DFT-r2SCAN gives a (111) slab of L21 Co2FeGe (top layer a half layer of Ge, then Co) a vacuum work function of 4.68 eV.